TiSi (Fm-3m)
functional: PET-OMAD-S (machine-learned potential)
incompressibility: 114 GPa

wurtzite indium monoantimonide, relaxed from Cmc2_1
functional: PET-OMAD-S (machine-learned potential)
incompressibility: 46 GPa
observed: InSb (F-43m): bulk modulus = 48.31 GPa

In1 Li2 Pt1 (F-43m)
functional: DFT-PBEsol
incompressibility: 82 GPa

InAl2N2Sb (I-4m2)
functional: PET-OMAD-S (machine-learned potential)
incompressibility: 104 GPa

rock-salt LiBr (Fm-3m), at 15 GPa
functional: DFT-PBEsol
incompressibility: 87 GPa
observed: LiBr (Fm-3m) at ambient pressure: bulk modulus = 24.1 GPa (ultrasonic)

pyrite-type rhodium ditelluride
functional: DFT-PBEsol
incompressibility: 114 GPa

ordered In$_{0.75}$Al$_{0.25}$As (P-4m2)
functional: DFT-PBEsol
incompressibility: 59 GPa

Ag2 Al1 Y1 (Fm-3m)
functional: PET-OMAD-S (machine-learned potential)
incompressibility: 87 GPa

Pt1 Rh1 Ru2 (P4mm)
functional: PET-MAD-S 1.6 (machine-learned potential)
incompressibility: 258 GPa

trilithium arsenide (P6$_{3}$/mmc)
functional: DFT-PBEsol
incompressibility: 36 GPa

AlB2-type LuB2 (P6/mmm)
functional: DFT-r2SCAN
incompressibility: 182 GPa

MgAgSb (F-43m), at 6 GPa
functional: PET-OMAD-S (machine-learned potential)
incompressibility: 90 GPa